Computed values

harmonic transition-state theory on r2SCAN+rVV10//rev-vdW-DF2 gives the reaction CH4* → CH3* + H* on Al-terminated γ-TiAl(110) precovered with 10.2 CH3 per nm² (slab area 1.37 × 10⁻¹⁴ cm² per cell) (remark: the same calculation in rev-vdW-DF2 missed its lab check on clean surfaces' barriers; the layer has a lower arrangement that the search missed; the surface itself rearranges; counts from the reactant's rearranged layer; may include a further rebuilding of the surface; the slab's lower magnetic state isn't used) a log10 of the unblocked reaction probability per gas-surface encounter at 300 °C (no blocking by the layer) of -20.5. ωB97M-V without VV10//ωB97X-D3(BJ) gives gaseous Co(MeCp)(chd) (name: (1,3-cyclohexadiene)(methylcyclopentadienyl)cobalt) (remark: not checked against measurements) an average static electronic dipole polarizability of 23.0 Å³. r²SCAN predicts that interstitial O near the interface of amorphous HfO2 on amorphous SiO2 (1.0 Å into the amorphous HfO2 from interface 2, bonded to 2 Hf + 1 O at charge +2, bonded to 2 Hf + 1 Si at charge -2, Fermi level at the VBM of amorphous HfO2, against O2 molecules) (remark: one site in one model; not checked against measurements) has a formation energy of the +2 charge state of -0.13 eV and a formation energy of the +1 charge state of 0.51 eV. HSE06 ΔSCF on r2SCAN geometries gives an O atom (neighbours Ga at 1.91 Å (which has 3 O), In at 2.20 Å (6 O), In at 2.25 Å (6 O), In at 2.27 Å (6 O); 2.53 Å from the defect) at an O vacancy with one H 2.0 Å away (charge -1; as H on metal; the missing O was bonded to 3 In and 1 Ga; the metals nearest to the vacant site are Ga at 1.8 Å, In at 1.8 Å, In at 2.2 Å, In at 2.4 Å and Ga at 3.8 Å) in amorphous 3:2:1 indium-gallium-zinc oxide (remark: not checked against measurements; a learned potential made the glass; it may ionize in a larger cell; metals trap two of the electrons, and in HSE06 such forms are almost never as stable as charge +1; without the cell's charged background, about 0.2 eV higher per unit of positive charge) a core-electron binding energy shift ΔCEBE of O 1s from the O mean in the defect-free film of -0.16 eV. HSE06 on r2SCAN geometries predicts that an O atom (bonded to 4 In at 2.12 to 2.29 Å) in amorphous In-Ga oxide (In:Ga = 3:1) (defect-free, quenched sample 7) (remark: such values missed their lab check; a learned potential made the glass) has a NQCC C_Q for ¹⁷O of -1.89 MHz. r2SCAN+rVV10//rev-vdW-DF2 gives the dissociation of Ir(acac)3* into Ir(acac)2* and acac* on Ir(111) with 7.4 preadsorbed Si atoms per nm² (1.61 nm² cell, acac: acetylacetonate) (remark: the same calculation in rev-vdW-DF2 missed its lab check on clean surfaces' barriers; DFT didn't follow the whole path) a forward activation barrier from the adsorbed reactant of 1.48 eV and an energy of the activated complex relative to the reactant in the gas phase of -1.28 eV. r2SCAN+rVV10 predicts that a surface O atom (bonded to 3 Ti; 0.2 Å below the adsorbate-free surface's top heavy atom) beside the adsorbed product of the step O-H* + AlMe3 → O-AlMe2* + CH4 on fully oxygen-covered TiN(111), with the O adatoms extending the N sublattice and a third of them carrying H (adsorbed at an areal density of 1.08/nm²) (remark: an idealized termination; the product may have lower forms) has a distance from O to its nearest bonded Ti neighbour of 1.93 angstrom and a max. O-Ti bond distance of 1.97 angstrom. harmonic transition-state theory on r2SCAN+rVV10//rev-vdW-DF2 gives the reaction Mo((CH3)3CN)2(N(CH3)2)2* → Mo((CH3)3CN)2(N(CH3)2)* + N(CH3)2* on Si-terminated tetragonal MoSi2(112) precovered with 3.6 I per nm² (slab area 1.65 × 10⁻¹⁴ cm² per cell) (remark: the same calculation in rev-vdW-DF2 missed its lab check on clean surfaces' barriers; no saddle was found on the path; may be too fast, as any rise to the separated fragments isn't counted) a log10 of the forward rate coefficient in s⁻¹ at 200 °C of 3.1, a log10 of the forward rate coefficient in s⁻¹ at 300 °C of 5.0 and a log10 of the forward rate coefficient in s⁻¹ at 400 °C of 6.4. ωB97X-D3(BJ) gives the gas-phase reaction Ru(C6H6) + Si(OH)(NH2)3 → RuH(OSi(NH2)3)(C6H6) (second reactant: a molecular model of a silanol on nitride; surface modeled: silicon nitride) (remark: the new group bends back onto the metal, which a surface may not allow) a Hirshfeld charge of the ruthenium atom in the product of 0.36 e. harmonic transition-state theory on optB88-vdW//rev-vdW-DF2 gives SiI3OCH3(ads) → SiI2OCH3(ads) + I(ads) on NbSi2(10-12) (Si termination, O precoverage 11.7 nm⁻²) (slab area 1.53 × 10⁻¹⁴ cm² per cell) (remark: the same calculation in rev-vdW-DF2 missed its lab check on clean surfaces' barriers; the layer has a lower arrangement that the search missed; the surface itself rearranges; the layer rearranges into a higher form than its reference, and a lower one may exist; may include a further rebuilding of the surface; any barrier to entering the layer is left out) a log10 of the unblocked reaction probability per gas-surface encounter at 300 °C (no blocking by the layer) of -1.8. rev-vdW-DF2 predicts that an ordered monolayer of the thiol C6H6S (R-SH → RS* + H*, R = phenyl, H* on a surface anion) on unpassivated (110) face of rutile-structured SnO2 (grafting density 2.33 molecules/nm², 1 per simulation cell) (remark: not checked against measurements; sensitive to the slab's thickness) has an energy change per molecule on reaction of the gas with the uncoated surface (negative if energy is released) of -2.28 eV and a monolayer formation energy per unit area from the uncoated surface and the gas (negative if favourable) of -5.3 eV/nm². PBEsol on rescaled r2SCAN geometries gives a freestanding 0.52-nm-thick (010)-oriented thin film of orthorhombic palladium monosilicide (PdSi) [Pnma, No. 62] (number of atomic layers N = 3) an electronic density of states at the Fermi energy, N(E_F) of 0.342 states/(eV atom). harmonic transition-state theory on r2SCAN+rVV10//rev-vdW-DF2 gives the elementary step AlCl3* → AlCl2* + Cl* on CoAl(110) (Al/Co termination, CO precoverage 6.6 nm⁻²) (slab area 0.91 × 10⁻¹⁴ cm² per cell) (remark: the same calculation in rev-vdW-DF2 missed its lab check on clean surfaces' barriers; the saddle has no imaginary mode on a rigid slab; the layer rearranges into a higher form than its reference, and a lower one may exist; the slab's lower magnetic state isn't used; may be too fast, as any rise to the separated fragments isn't counted) a log10 of the unblocked reaction probability per gas-surface encounter at 300 °C (no blocking by the layer) of -1.2. harmonic transition-state theory on r2SCAN+rVV10//rev-vdW-DF2 predicts that the reaction Hf(N(CH3)2)Cp(NH)* → Hf(N(CH3)2)(Cp)* + NH* on Hf/N-terminated HfN(100) (remark: the same calculation in rev-vdW-DF2 missed its lab check on barriers) has a log10 of the forward rate coefficient in s⁻¹ at 200 °C of -8.6, a log10 of the forward rate coefficient in s⁻¹ at 300 °C of -4.8, a log10 of the forward rate coefficient in s⁻¹ at 400 °C of -2.2 and a lg(k_rev/s⁻¹) at 300 °C, site-normalised, unit coverages of 8.1. RPBE gives the Σ3 (110) twist grain boundary in bcc Mo (0 K tensile test normal to the GB at fixed cross section, bicrystal model with 39 sites, 2.7 Å smallest width and 15 Å GB spacing, plane waves up to 450 eV, elongation relative to the clean bicrystal, tension positive) a σ_n at ε = 0% of -0.1 GPa, a σ_n at ε = 3% of 10.4 GPa, a σ_n at ε = 6% of 19.2 GPa, a σ_n at ε = 9% of 25.6 GPa, a σ_n at ε = 12% of 30.3 GPa and a σ_n at ε = 15% of 33.8 GPa. LC-ωPBE-D3(BJ)/SMD//B3LYP-D4 predicts that the rupture of the Si–N linkage upon H2F3⁻ attack on Si(NHSiH3)(NH2)2–NH2 (a molecular model of silicon nitride) in aqueous media (extra explicit waters: 3, etchant: 1 M, mechanism: associative, path: alternative to the lowest found) (remark: this method missed its lab check; ωB97M-V's Si-N barriers are far below those from measured etch rates) has an effective activation Gibbs energy at 25 °C (maximum rise above the lowest preceding minimum, reactants included) of 28.8 kJ mol⁻¹.